First-principles data

## Cd7Sn2 [P-31m]
MACE-MPA-0 (machine-learned potential) results
formation energy: 0.04 eV atom⁻¹

## AuInSe₂ [R3̄m, No. 166]
PET-OMAD-S (machine-learned potential) results
formation energy: -0.24 eV atom⁻¹

## MnPt₅Zn₄ [P4/mmm, No. 123]
rVV10 results
formation energy: -0.48 eV atom⁻¹

## Al₂Te₃ [I4₁md, No. 109]
DFT-r2SCAN results
formation energy: -0.55 eV atom⁻¹
experimental value: Al2Te3 (phase not stated): formation enthalpy = -78 kcal/mol, or -0.676 eV/atom (298 K, combustion microbomb calorimetry)

## BaAgPSe₄ [I4̄, No. 82]
DFT-PBEsol results
remark: doubtful: it relaxed to a cell whose proportions differ from the given one's by over 8%
formation energy: -0.60 eV atom⁻¹

## Be₄RuGe [F4̄3m, No. 216]
MACE-MPA-0 (machine-learned potential) results
formation energy: -0.25 eV atom⁻¹

## TiTa2SnC4 [R3m]
DFT-PBEsol results
formation energy: -0.18 eV atom⁻¹

## CdHg₃MgTe₅ [R3m, No. 160]
DFT-r2SCAN results
formation energy: -0.44 eV atom⁻¹

## CaBPO₅ [P3₁21, No. 152]
SevenNet-l3i5 (machine-learned potential) results
formation energy: -2.66 eV atom⁻¹

## Zr₄N [Pm3̄m, No. 221]
PET-OMat-S (machine-learned potential) results
formation energy: -0.75 eV atom⁻¹

## SnSi2O6 [C222], P2 order with 33% unlike pairs
DFT (LDA) results
remark: doubtful: it includes the strain energy of another functional's geometry
formation energy: -2.40 eV atom⁻¹

## Ba₂SrRuS₆ [R3̄, No. 148]
TM results
remark: doubtful: it includes the strain energy of another functional's geometry
formation energy: -1.23 eV atom⁻¹

## PbBeZn₂S₄ [P3m1, No. 156]
DFT-r2SCAN results
formation energy: -0.80 eV atom⁻¹

## Ga7P2Bi4Sb [R3m]
DFT (LDA) results
remark: doubtful: it includes the strain energy of another functional's geometry
formation energy: -0.04 eV atom⁻¹

## In₅N₃As₂ [R3m, No. 160]
DFT-PBEsol results
formation energy: 0.11 eV atom⁻¹

## Sc2Ag [I4/mmm]
MACE-MPA-0 (machine-learned potential) results
formation energy: -0.16 eV atom⁻¹

## CaAuMg3 [I4mm]
WC results
remark: doubtful: it includes the strain energy of another functional's geometry
formation energy: -0.34 eV atom⁻¹

## MgCuSn₂ [Cmcm, No. 63]
DFT-PBEsol results
formation energy: -0.07 eV atom⁻¹

## NiAlSn [I4mm, No. 107]
SevenNet-0 (machine-learned potential) results
formation energy: -0.22 eV atom⁻¹

## ScPb [Pnma, No. 62]
vdW-DF-cx results
remark: doubtful: it includes the strain energy of another functional's geometry
formation energy: -0.34 eV atom⁻¹

## VTaMnGe [F4̄3m, No. 216]
SCAN results
remark: doubtful: a missing or small moment may come from starting with too little spin, or none
formation energy: 0.10 eV atom⁻¹

## Ti₄AlC₂S [P6̄m2, No. 187]
RPA@r2SCAN results
formation energy: -1.06 eV atom⁻¹

## Pb₄Cu₄TeSSe₄ [P1̄, No. 2]
DFT-r2SCAN results
formation energy: -0.36 eV atom⁻¹

## WReS₄ [P3̄m1, No. 164]
r2SCAN+D3(BJ) results
formation energy: -0.68 eV atom⁻¹

## TiNb3Co7Al [R3m]
DFT-PBEsol results
formation energy: -0.29 eV atom⁻¹

## HfTi₂Al₂N₅ [R3̄m, No. 166]
BEEF-vdW results
formation energy: -1.37 eV atom⁻¹

## Co₂RhNi₂Al₅ [P4mm, No. 99]
DFT-r2SCAN results
remark: doubtful
formation energy: -0.71 eV atom⁻¹

## Mg₃Y₃PtAuAl [P6̄, No. 174]
MACE-MPA-0 (machine-learned potential) results
formation energy: -0.67 eV atom⁻¹

## MgZn₃S₂Se₂ [Pmm2, No. 25]
PET-MAD-S 1.6 (machine-learned potential) results
formation energy: -1.09 eV atom⁻¹

## Sc₃Ga [Pm3̄m, No. 221]
vdW-DF-cx results
formation energy: -0.35 eV atom⁻¹

## BaSrCaRuO₆ [F4̄3m, No. 216]
DFT-PBEsol results
remark: not the ground state
formation energy: -2.28 eV atom⁻¹

## UAuP2 [I4/mmm]
DFT-HSE06 results
remark: doubtful: it includes the strain energy of another functional's geometry
formation energy: -0.68 eV atom⁻¹